{"formula": "TlH2SCl", "sg": "Pmma", "xc": "r2SCAN+rVV10", "H–S nearest-neighbor distance [angstrom]": 1.36, "H–Cl nearest-neighbor distance [angstrom]": 2.38, "Tl–Cl nearest-neighbor distance [angstrom]": 3.17}
{"formula": "Ag-Zn compound Ag5Zn", "sg": "P4/mmm", "xc": "r2SCAN", "Ag–Zn nearest-neighbor distance [angstrom]": 2.74, "nearest-neighbour spacing d(Ag–Ag) [angstrom]": 2.90}